At the transition-state theory with Eckart tunneling on r2SCAN-D4//ωB97X-D3(BJ) level, the gas-phase reaction Si(CH3)3(NHSi(CH3)3) + SiCl(OSiH3)3 → SiCl(CH3)3 + Si(CH3)3(NHSi(OSiH3)3) (second reactant: a molecular model of a chloride; surface modeled: silica) (remark: not checked against measurements; part of the path wasn't followed, so the barrier may be higher) shows a log10 k<sub>HPL</sub> at 100 °C (k in cm³/molecule/s) of -31.4, a log10 k<sub>HPL</sub> at 200 °C (k in cm³/molecule/s) of -28.8, a log10 k<sub>HPL</sub> at 300 °C (k in cm³/molecule/s) of -27.1 and a log10 k<sub>HPL</sub> at 400 °C (k in cm³/molecule/s) of -25.8.
According to transition-state theory with Eckart tunneling on r2SCAN-D4//ωB97X-D3(BJ), the gas-phase reaction Si(CH3)3(NHSi(CH3)3) + Si(OH)3(Si(OH)3) → Si(CH3)3(Si(OH)3) + Si(CH3)3(NHSi(OH)3) (second reactant: a molecular model of an oxygen vacancy, which is an Si-Si bond; surface modeled: silica) (remark: not checked against measurements) has a log10 k<sub>HPL</sub> at 100 °C (k in cm³/molecule/s) of -35.8, a log10 k<sub>HPL</sub> at 200 °C (k in cm³/molecule/s) of -32.2, a log10 k<sub>HPL</sub> at 300 °C (k in cm³/molecule/s) of -29.9 and a log10 k<sub>HPL</sub> at 400 °C (k in cm³/molecule/s) of -28.2.
According to transition-state theory with Eckart tunneling on PW6B95-D3(BJ)//ωB97X-D3(BJ), the gas-phase oxidative addition Ru(CH3)Cp(CO) + NH3 → RuH(CH3)(NH2)Cp(CO) (remark: the same calculation in ωB97M-V missed its lab check on rates; may be far slower at low pressure) has a log10 k<sub>HPL</sub> at 100 °C (k in cm³/molecule/s) of -21.5, a log10 k<sub>HPL</sub> at 200 °C (k in cm³/molecule/s) of -19.9, a log10 k<sub>HPL</sub> at 300 °C (k in cm³/molecule/s) of -18.8 and a log10 k<sub>HPL</sub> at 400 °C (k in cm³/molecule/s) of -18.1.
At the transition-state theory with Eckart tunneling on PBE0-D3(BJ)//ωB97X-D3(BJ) level, the gas-phase reaction MoOF4 + Si(NH2)4 → Mo(NHSi(NH2)3)(OH)F4 (second reactant: a molecular model of an amino group; surface modeled: silicon nitride) (remark: not checked against measurements; another of the model's groups binds in the highest saddle, which may lie too low; part of the path wasn't followed, so the barrier may be higher) shows a log10 k<sub>HPL</sub> at 100 °C (k in cm³/molecule/s) of -27.0, a log10 k<sub>HPL</sub> at 200 °C (k in cm³/molecule/s) of -24.7, a log10 k<sub>HPL</sub> at 300 °C (k in cm³/molecule/s) of -23.2 and a log10 k<sub>HPL</sub> at 400 °C (k in cm³/molecule/s) of -22.1.
According to transition-state theory with Eckart tunneling on CCSD(T)//ωB97X-D3(BJ), the gas-phase ligand exchange SiH(CH3)3 + SiH2Cl2 → SiHCl(CH3)2 + SiH2ClCH3 (remark: not checked against measurements) has a log10 k<sub>HPL</sub> at 100 °C (k in cm³/molecule/s) of -48.8, a log10 k<sub>HPL</sub> at 200 °C (k in cm³/molecule/s) of -41.7, a log10 k<sub>HPL</sub> at 300 °C (k in cm³/molecule/s) of -37.0 and a log10 k<sub>HPL</sub> at 400 °C (k in cm³/molecule/s) of -33.7.
According to transition-state theory with Eckart tunneling on ωB97M-V//ωB97X-D3(BJ), the gas-phase ligand exchange Ru(C2H5)Cp(CO)2 + AlI3 → RuCpI(CO)2 + Al(C2H5)I2 (remark: not checked against measurements) has a log10 k<sub>HPL</sub> at 100 °C (k in cm³/molecule/s) of -18.3, a log10 k<sub>HPL</sub> at 200 °C (k in cm³/molecule/s) of -17.9, a log10 k<sub>HPL</sub> at 300 °C (k in cm³/molecule/s) of -17.6 and a log10 k<sub>HPL</sub> at 400 °C (k in cm³/molecule/s) of -17.4.
According to transition-state theory with Eckart tunneling on PBE0-D3(BJ)//ωB97X-D3(BJ), gas-phase silyl group transfer between SnCl<sub>2</sub> and SiH<sub>4</sub> producing Sn(SiH<sub>3</sub>)Cl and HCl (remark: not checked against measurements) has a log10 k<sub>HPL</sub> at 100 °C (k in cm³/molecule/s) of -29.0, a log10 k<sub>HPL</sub> at 200 °C (k in cm³/molecule/s) of -25.5, a log10 k<sub>HPL</sub> at 300 °C (k in cm³/molecule/s) of -23.1 and a log10 k<sub>HPL</sub> at 400 °C (k in cm³/molecule/s) of -21.5.
At the transition-state theory with Eckart tunneling on PW6B95-D3(BJ)//ωB97X-D3(BJ) level, the insertion reaction TiBr<sub>4</sub> + SiCl<sub>2</sub> → Ti(SiBrCl<sub>2</sub>)Br<sub>3</sub> in the gas phase (remark: the same calculation in ωB97M-V missed its lab check on rates; part of the path wasn't followed, so the barrier may be higher; may be far slower at low pressure) shows a log10 k<sub>HPL</sub> at 100 °C (k in cm³/molecule/s) of -16.1, a log10 k<sub>HPL</sub> at 200 °C (k in cm³/molecule/s) of -15.7, a log10 k<sub>HPL</sub> at 300 °C (k in cm³/molecule/s) of -15.5 and a log10 k<sub>HPL</sub> at 400 °C (k in cm³/molecule/s) of -15.2.
At the transition-state theory with Eckart tunneling on ωB97M-V//ωB97X-D3(BJ) level, the gas-phase addition Nb((CH3)3CN)(N(CH3)2)3 + HCl → Nb((CH3)3CNH)(N(CH3)2)3Cl (remark: not checked against measurements; overstated, as the saddle lies below the reactants; may be far slower at low pressure) shows a log10 k<sub>HPL</sub> at 100 °C (k in cm³/molecule/s) of -9.5, a log10 k<sub>HPL</sub> at 200 °C (k in cm³/molecule/s) of -10.0, a log10 k<sub>HPL</sub> at 300 °C (k in cm³/molecule/s) of -10.5 and a log10 k<sub>HPL</sub> at 400 °C (k in cm³/molecule/s) of -10.9.
At the transition-state theory with Eckart tunneling on r2SCAN-D4//ωB97X-D3(BJ) level, the insertion reaction SiCl<sub>4</sub> + SiCl<sub>2</sub> → Si<sub>2</sub>Cl<sub>6</sub> in the gas phase (remark: the same calculation in ωB97M-V missed its lab check on rates; may be far slower at low pressure) shows a log10 k<sub>HPL</sub> at 100 °C (k in cm³/molecule/s) of -19.9, a log10 k<sub>HPL</sub> at 200 °C (k in cm³/molecule/s) of -18.8, a log10 k<sub>HPL</sub> at 300 °C (k in cm³/molecule/s) of -18.0 and a log10 k<sub>HPL</sub> at 400 °C (k in cm³/molecule/s) of -17.5.
According to transition-state theory with Eckart tunneling on CCSD(T)//ωB97X-D3(BJ), the ligand redistribution Ti(CH<sub>3</sub>)Cl<sub>3</sub>(g) + AlH<sub>3</sub>(g) → TiHCl<sub>3</sub>(g) + AlH<sub>2</sub>(CH<sub>3</sub>)(g) (remark: not checked against measurements; a lower saddle may exist; overstated, as the saddle lies below the reactants; its basis overbinds saddles with such heavy atoms, so the barrier is probably too low) has a log10 k<sub>HPL</sub> at 100 °C (k in cm³/molecule/s) of -14.3, a log10 k<sub>HPL</sub> at 200 °C (k in cm³/molecule/s) of -14.2, a log10 k<sub>HPL</sub> at 300 °C (k in cm³/molecule/s) of -14.0 and a log10 k<sub>HPL</sub> at 400 °C (k in cm³/molecule/s) of -13.9.
At the transition-state theory with Eckart tunneling on PBE0-D3(BJ)//ωB97X-D3(BJ) level, gas-phase silyl group transfer between InCl<sub>3</sub> and Si<sub>2</sub>H<sub>6</sub> producing In(SiH<sub>3</sub>)Cl<sub>2</sub> and SiH<sub>3</sub>Cl (remark: not checked against measurements) shows a log10 k<sub>HPL</sub> at 100 °C (k in cm³/molecule/s) of -27.6, a log10 k<sub>HPL</sub> at 200 °C (k in cm³/molecule/s) of -24.7, a log10 k<sub>HPL</sub> at 300 °C (k in cm³/molecule/s) of -22.8 and a log10 k<sub>HPL</sub> at 400 °C (k in cm³/molecule/s) of -21.5.